formula  space group  method  result
monoclinic Ge2 O6 Si1  P2/m, monoclinic  HSE06  calculated smallest valence-to-conduction band separation at the same k-point 4.65 eV
rhombohedral Ba1 Fe4 K1 O8  R3, rhombohedral  r2SCAN  density ρ 4.20 g/cm3; energy relative to competing phases 75 meV atom⁻¹; cohesive energy Ec 5.01 eV/atom; density of states at the Fermi energy 0.24 per eV per atom